| formula | symmetry | functional | result | experiment |
|---|---|---|---|---|
| NaRh4As12 | Im-3 | DFT (PBEsol) | density 7.20 g/cm³; energy above competing phases -4 meV/atom; states at Fermi level 0.33 per eV per atom | - |
| Be15TlGe16P32 | P-4 | r2SCAN meta-GGA | density 3.63 g/cm³; energy above competing phases 29 meV/atom; cohesive energy 3.88 eV/atom; states at Fermi level 0.09 per eV per atom | - |
| YNi4As2 | P42/mnm | DFT-LDA | density 8.50 g/cm³; states at Fermi level 0.68 per eV per atom | - |
| Ta3V7Si6 | Cm | DFT (PBEsol) | density 8.16 g/cm³; energy above competing phases 31 meV/atom; states at Fermi level 0.54 per eV per atom | - |
| Ba3O | Cmme | DFT-LDA | density 3.74 g/cm³; energy above competing phases 80 meV/atom; states at Fermi level 1.26 per eV per atom | - |
| Cs6Ge2O7 | P21/c | r2SCAN meta-GGA | density 5.00 g/cm³; energy above competing phases -20 meV/atom; cohesive energy 3.94 eV/atom | - |
| Lu7Nb8VC16 | P-1 | r2SCAN meta-GGA | density 9.39 g/cm³; energy above competing phases 32 meV/atom; cohesive energy 7.15 eV/atom; states at Fermi level 0.22 per eV per atom | - |
| Cu2CdSiSe3S | Cm | r2SCAN meta-GGA | density 5.18 g/cm³; energy above competing phases 7 meV/atom; cohesive energy 3.52 eV/atom | - |
| V15AgC8 | Cm | r2SCAN meta-GGA | density 6.10 g/cm³; energy above competing phases 152 meV/atom; cohesive energy 5.98 eV/atom; states at Fermi level 0.43 per eV per atom | - |
| Na7LiSr8Mn8H48 | Cm | r2SCAN meta-GGA | density 2.80 g/cm³; energy above competing phases 2 meV/atom; cohesive energy 2.59 eV/atom | - |
| BiSnO2Cl | Cmcm | r2SCAN+rVV10 | density 7.28 g/cm³; cohesive energy 4.05 eV/atom | - |
| CuAlGeSe4 | I-4 | r2SCAN+rVV10 | density 4.95 g/cm³; energy above competing phases -13 meV/atom; cohesive energy 3.81 eV/atom | CuAlGeSe4 (tetragonal): density = 4.76 g/cm³ (X-ray density) |
| RaFe2(PO4)2 | P21/c | r2SCAN+U | density 4.91 g/cm³; energy above competing phases 39 meV/atom | - |
| La2O2Te (lanthanum oxytelluride) | I4/mmm | r2SCAN meta-GGA | density 6.47 g/cm³; energy above competing phases -220 meV/atom; cohesive energy 6.46 eV/atom | - |
| PuNi3-type YNi3 | - | r2SCAN meta-GGA | density 7.79 g/cm³; energy above competing phases -3 meV/atom; cohesive energy 4.87 eV/atom; states at Fermi level 0.72 per eV per atom | - |
| Rh7Te10 | P-1 | r2SCAN meta-GGA | density 8.58 g/cm³; energy above competing phases 5 meV/atom; cohesive energy 4.01 eV/atom; states at Fermi level 0.45 per eV per atom | - |
| Pt3ZnB | R-3m | r2SCAN meta-GGA | density 15.42 g/cm³; energy above competing phases -2 meV/atom; cohesive energy 5.37 eV/atom; states at Fermi level 0.17 per eV per atom | - |
| TiW | Fd-3m | r2SCAN meta-GGA | density 11.93 g/cm³; energy above competing phases 36 meV/atom; cohesive energy 6.34 eV/atom; states at Fermi level 1.38 per eV per atom | - |
| Ca3Ni2Ge7 | Cmmm | r2SCAN meta-GGA | density 5.48 g/cm³; energy above competing phases 71 meV/atom; cohesive energy 4.01 eV/atom; states at Fermi level 0.45 per eV per atom | - |
| SmTh3N4 | Pm-3m | r2SCAN meta-GGA | density 11.03 g/cm³; energy above competing phases 4 meV/atom; states at Fermi level 0.34 per eV per atom | - |
| sigma-Ta11Rh4 | - | r2SCAN meta-GGA | density 15.76 g/cm³; energy above competing phases 18 meV/atom; cohesive energy 7.64 eV/atom; states at Fermi level 0.67 per eV per atom | - |
| Dy2SnSe | I41/amd | r2SCAN meta-GGA | density 8.04 g/cm³; energy above competing phases -2 meV/atom; states at Fermi level 0.18 per eV per atom | - |
| Rh3Te4 | C2/m | r2SCAN+rVV10 | density 8.89 g/cm³; energy above competing phases 3 meV/atom; cohesive energy 4.36 eV/atom; states at Fermi level 0.41 per eV per atom | - |
| Li3Ir2Al3 | R3m | r2SCAN meta-GGA | density 7.54 g/cm³; energy above competing phases -3 meV/atom; cohesive energy 4.38 eV/atom; states at Fermi level 0.32 per eV per atom | - |
| MgRh3 | Imm2 | revTPSS | density 9.88 g/cm³; states at Fermi level 0.61 per eV per atom | - |
| GdSn2 | Cmcm | r2SCAN meta-GGA | density 8.14 g/cm³; energy above competing phases -13 meV/atom; cohesive energy 4.10 eV/atom; states at Fermi level 0.38 per eV per atom | - |
| Sn4SCl6 | Cm | r2SCAN+rVV10 | density 4.14 g/cm³; energy above competing phases 32 meV/atom; cohesive energy 3.32 eV/atom | - |
| BaSm2O4 | Pnma | r2SCAN meta-GGA | density 7.19 g/cm³; energy above competing phases -27 meV/atom | - |
| Ba3SnO4 | Pmn21 | r2SCAN meta-GGA | density 6.10 g/cm³; energy above competing phases 74 meV/atom; cohesive energy 5.05 eV/atom | - |
| Gd2Sn2O7 (gadolinium stannate) | Fd-3m | r2SCAN meta-GGA | density 7.67 g/cm³; energy above competing phases -91 meV/atom; cohesive energy 5.93 eV/atom | - |
| Fe3Pd8 | I4/mmm | r2SCAN meta-GGA | density 10.76 g/cm³; energy above competing phases 16 meV/atom; cohesive energy 4.39 eV/atom; states at Fermi level 0.60 per eV per atom | - |
| K4ZrO4 | P-1 | r2SCAN+rVV10 | density 2.87 g/cm³; energy above competing phases -44 meV/atom; cohesive energy 4.62 eV/atom | - |